DFT results

## Co3SeSn2Te (R3m), -3% equibiaxial strain in (10-10)
PBEsol results
density of states within about 0.2 eV of the Fermi energy: 0.626 states/eV per atom
DOS spin polarization near EF: 11.76 %
largest atomic spin magnetic moment: 0.241 μ_B
strain energy: 20.11 meV atom⁻¹
mean in-plane normal stress in the tension-positive convention: -6.732 GPa